First-principles data

cubic Li3U4O12 (Im-3, cubic) by r2SCAN -> calculated band gap 0.00 eV
monoclinic RbSbCl6 (C2/c, monoclinic) by PBE -> calculated band gap 1.90 eV
hexagonal UPtIn (P-62m, hexagonal) by r2SCAN -> calculated band gap 0.00 eV
orthorhombic ScOBr (Pmmn, orthorhombic) by HSE06 -> calculated band gap 4.81 eV
monoclinic RbTlTe (P2_1/m, monoclinic) by r2SCAN+rVV10 -> calculated band gap 1.47 eV
rhombohedral TlInBr2 (R-3m, rhombohedral) by HSE06 -> calculated band gap 2.26 eV
monoclinic Cs2ScAlS4 (C2, monoclinic) by HSE06 -> calculated band gap 4.00 eV
trigonal CdSbAsO6 (P312, trigonal) by HSE06 -> calculated band gap 3.69 eV
orthorhombic GeCl2 (Pnma, orthorhombic) by r2SCAN -> calculated band gap 3.34 eV
tetragonal LaPaO4 (I4_1/amd, tetragonal) by HSE06 -> calculated band gap 4.56 eV
orthorhombic LiTl2Br3 (Cmcm, orthorhombic) by HSE06 -> calculated band gap 3.34 eV
monoclinic MoSI (P2_1/m, monoclinic) by HSE06 -> calculated band gap 1.44 eV
cubic CsRbO (F-43m, cubic) by r2SCAN -> calculated band gap 0.68 eV
orthorhombic LiMn2FeO4 (Pmn2_1, orthorhombic) by HSE06 -> calculated band gap 2.56 eV
tetragonal CdAlBO4 (I-4, tetragonal) by r2SCAN -> calculated band gap 3.71 eV
trigonal Bi2O3 (P-3m1, trigonal) by HSE06 -> calculated band gap 1.98 eV [observed: Bi2O3 (α, monoclinic, P21/c): band gap = 2.8 eV]